Calculated properties

We ran one-shot HSE06 on r²SCAN+rVV10 orbitals and geometries on a slab model of the tetragonal ZrO₂ (112) surface (P42/nmc, free-standing, 8 cation layers) (indexed on a 3.6 × 3.6 × 5.2 Å cell, with 5 H2O taken up on each face per 37 Å² cell) (remark: not checked against measurements; it may have no barrier to the lower form; some molecules are loosely bound and turn easily; sensitive to the arrangement of H; only metastable; the k-mesh can miss a band edge) and found that its ionisation energy (mean of both faces) is 6.74 eV, its electron affinity (mean of both faces) is 0.95 eV and its theoretical band gap (counting any surface states) is 5.79 eV.

When a freestanding (1̄11)-oriented monoclinic HfO₂ (P21/c) thin film with a thickness of 5 cation layers (at +3% biaxial strain, bare) is calculated with r²SCAN+rVV10 (remark: not checked against measurements; the k-mesh can miss a band edge), the ionisation energy (mean of both faces) is 6.72 eV, the electron affinity (mean of both faces) is 2.42 eV and the theoretical band gap (counting any surface states) is 4.30 eV.

When a freestanding (1̄01)-oriented monoclinic Hf₀.₅Zr₀.₅O₂ (P21/c) thin film with a thickness of 8 cation layers (Hf and Zr in alternate planes, with 1 × (O replaced by NH) on each face per 35 Å² cell) is calculated with HSE06 on r²SCAN+rVV10 geometries (remark: this method missed its lab check; sensitive to the arrangement of H; the k-mesh can miss a band edge), the ionisation energy (from the bulk band edge, mean of both faces) is 7.04 eV.